| Formula | Space group | System | Functional | Remark | Mean outward relaxation of the nearest neighbours around the defect [Å] | Displacement d_max of the most displaced host atom [Å] |
|---|---|---|---|---|---|---|
| Pb5HgTe6 | C2/m | neutral missing Te atom (VTe) (site 2 of 2), periodic cell with 36 atoms | DFT-PBEsol | doubtful: the cell's symmetry or starting geometry may have kept it from a lower structure | 0.128 | 0.221 |
| Pb7S3Se4 | C2/m | neutral antisite S on the Se sublattice (SSe) (site 2 of 2), periodic cell with 42 atoms | hybrid DFT (HSE06) | - | -0.059 | 0.060 |
| Ba3Zn4Ga2 | C2/m | neutral missing Ga atom (VGa), periodic cell with 27 atoms | DFT (r2SCAN) | - | 0.396 | 0.408 |
| NaGeP | P6_3mc | neutral missing P atom (VP), periodic cell with 24 atoms | DFT (r2SCAN) | - | 0.073 | 0.132 |